Simulation summary

Formula, Symmetry, Case, Functional, Remark, Result
gas-phase ion-pair formation e⁻ + SbMe2Ph → SbMe2⁺ + Ph⁻ + e⁻, -, -, r2SCAN-D4//ωB97X-D3(BJ), not checked against measurements, thermodynamic threshold (T = 0 K) 9.45 eV
monoclinic HfO2, P21/c, "Si on Hf's site next to Zr on Hf's site, charge +1, spin 1/2, about C1 symmetry, nucleus: O with 3 Hf at 2.07 to 2.18 Å and 1 O at 2.18 Å, with the most spin", HSE06, -, ¹⁷O isotropic hyperfine coupling constant -73.8 MHz; electron–nuclear dipolar coupling constant T for ¹⁷O (A∥ = A_iso + 2T) -81.3 MHz; ¹⁷O CQ -7.32 MHz; EFG asymmetry parameter η 0.04; Voronoi spin population of the atom 0.498 electrons; integrated s spin density inside the atomic PAW sphere 0.012 electrons
bare Ir(111), -, "gain peak (mostly the antisymmetric C-H stretch of CH3 bonded to Si) in the infrared difference spectrum (after less before, reacting groups only, field normal to the surface, 20 cm-1 line width) of the step SiMe3* → SiMe2* + Me* (earlier: SiMe3(NMe2) dissociates at its bond to NMe2), 1.0 nm² cell", r2SCAN+rVV10, not checked against measurements; the product may have lower forms, "IR intensity increase ΔI per cell, as one line of the same peak height 1.9 km/mol"
monoclinic ZrO2, P21/c, "Cl on O's site next to Si on Zr's site, charge 0, spin 1/2, on the O site with 3 Zr at a mean 2.09 Å, about C1 symmetry, nucleus: Zr with 7 O at 2.07 to 2.27 Å, 3.18 Å from the atom with the most spin", HSE06, not checked against measurements; this charge is never the stable one, ⁹¹Zr nuclear quadrupole coupling constant (NQCC) -14.0 MHz; EFG asymmetry parameter η 0.57
amorphous form of InGaZnO4, -, "Zn atom (bonded to 4 O; 3.39 Å from the defect) at an O vacancy with one H 2.3 Å away (charge +1; as H on metal; the missing O was bonded to 1 In, 1 Ga and 2 Zn; the metals nearest to the vacant site are Ga at 2.0 Å, Zn at 2.2 Å, Zn at 2.4 Å, In at 3.0 Å and Ga at 3.1 Å)", r²SCAN, "such values missed their lab check; a learned potential made the glass; the sign means little, as η is near 1", ⁶⁷Zn NQCC (C_Q) 27.6 MHz; EFG asymmetry parameter η 0.92
one Ca adatom on free-standing monolayer 1H-MoS2 with a pore made by emptying the three S columns around one ring, -, where it lands, r2SCAN+rVV10, -, Bader partial charge of calcium 1.50 e; μ_Ca (Hirshfeld) 0.00 μ_B; total magnetic moment 0.0 μ_B; shortest Ca–S distance d_min 2.88 Å; shortest Ca–Mo distance d_min 3.04 Å
zinc-blende GaP, F-43m, "P on Ga's site, charge +1, spin 1/2, about C3v symmetry, nucleus: P with 1 P at 2.25 Å and 3 Ga at 2.39 to 2.43 Å, 3.92 Å from the atom with the most spin, mean of 3 alike", r2SCAN on HSE06 geometries, the isotropic part lacks core polarization, A_iso(³¹P) 59.2 MHz; b(³¹P) (A∥ = a + 2b) 17.0 MHz
"MoCl5/Si(111):Cl, with each top-layer Si bonded to a single Cl", -, "coverage 0.87 per nm², intact", rev-vdW-DF2//r2SCAN+rVV10, "not checked against measurements; the gap nearly closes, so it's sensitive to the cell and method", "electronic adsorption energy ΔE_ads, exothermic negative -0.33 eV"
HfZrO4, #7, "Y_Hf–Y_Zr pair, polar orthorhombic phase, Hf and Zr in alternate (001) planes, charge -1, spin 1/2, about C1 symmetry, nucleus: Zr with 7 O at 1.98 to 2.26 Å, 3.09 Å from the atom with the most spin", PBEsol on HSE06 geometries, this charge is never the stable one; the isotropic part is numerically unsure by about 3 MHz; the isotropic part lacks core polarization, a_iso(⁹¹Zr) 2.23 MHz
(101)-oriented α-cristobalite SiO2 with 4.9 × 10¹⁴ surface F atoms/cm², -, "surface Si atom (bonded to 3 O and F, and to O of the adsorbate; 1.3 Å below the adsorbate-free surface's top heavy atom) beside intact adsorbed AlMe2(OiPr), coverage 0.61 per nm²", HSE06 ΔSCF on r2SCAN+rVV10 geometries, "its lab check passed, but had no case like this", "Si 2p3/2 binding energy (referenced to the vacuum level of the adsorbate-free surface, calibrated to one measured line) 109.99 eV; EB(Si 2p3/2) − EB(substrate Si 2p3/2) 0.15 eV"
amorphous Ta2O5 with 4.7×10¹⁴ OH/cm², -, "reaction O-H* + O-Ta(NtBu)(NEt2)2* → (O)2Ta(NtBu)(NEt2)* + HNEt2 (later ligand exchange; following O-H* + Ta(NtBu)(NEt2)3 → O-Ta(NtBu)(NEt2)2* + HNEt2; the grafted Ta is bonded to one O of the surface), 1.27 nm² cell", r2SCAN+rVV10, not checked against measurements; may be largely strain; one patch of a glass that a learned potential made; other bonds change too; the starting surface has a lower form, "reaction energy to the separated products 0.33 eV; ΔEr to the adsorbed product state, prior to desorption -0.30 eV; E_des (product) 0.64 eV"
GaSb (F-43m) with Sn on 3.12% of the Sb sites (5.5×10²⁰ cm⁻³), -, "periodic array of neutral dopants, at the undoped r2SCAN+rVV10 lattice, no spin-orbit coupling", r²SCAN, not checked against measurements, "doped-to-undoped band velocity ratio at the Fermi surface, corrected for supercell band folding 1.01; Fermi-surface spectral weight of the unfolded band 93 %; site-projected band weight on Sn (Fermi surface) 4.6 %; wavefunction weight of the undoped band on the replaced atom at kF 2.4 %"